Simulation summary

[DFT (PBEsol)] PbHgBa [P63/mmc, No. 194] (remark: doubtful: it relaxed to a cell whose proportions differ from the given one's by over 8%): lowest optical phonon at the zone centre (negative if imaginary) = -58.81 cm⁻¹
[EAM (force field)] Al3Cu3Co [R3m, No. 160] (remark: doubtful: it relaxed to a cell whose proportions differ from the given one's by over 8%): lowest optical phonon at the zone centre (negative if imaginary) = 40.87 cm⁻¹
[DFT (PBEsol)] SnCuNiPd [Pmmm, No. 47], +3.6% shear deformation between [001] and [010]: lowest optical phonon at the zone centre (negative if imaginary) = 113.6 cm⁻¹
[MACE-MPA-0 (machine-learned potential)] BaIr2In5 [Immm]: lowest optical phonon at the zone centre (negative if imaginary) = 36.31 cm⁻¹
[SevenNet-0 (machine-learned potential)] Ca2HfBiO6 [C2/m]: lowest optical phonon at the zone centre (negative if imaginary) = -61.10 cm⁻¹
[EAM (force field)] Ti4FeCu3 [P4/mmm]: lowest optical phonon at the zone centre (negative if imaginary) = 96.57 cm⁻¹
[DFT (PBEsol)] Ga3InP3Sb [P3m1, No. 156]: lowest optical phonon at the zone centre (negative if imaginary) = 41.39 cm⁻¹
[MACE-MPA-0 (machine-learned potential)] caesium cyanide [Pmmn, No. 59]: lowest optical phonon at the zone centre (negative if imaginary) = 33.40 cm⁻¹